| formula | space group | functional | bulk modulus B_0 [GPa] |
|---|---|---|---|
| MgTiRuIr | F-43m | r2SCAN meta-GGA | 200 |
| Tl3In2I5 | C2/m, monoclinic | PET-MAD-S 1.6 (machine-learned potential) | 15 |
| Mg2PtZn3 | R-3m, rhombohedral | DFT (PBEsol) | 104 |
| BaMnGa2Ge | P4/mmm, tetragonal | DFT (PBEsol) | 83 |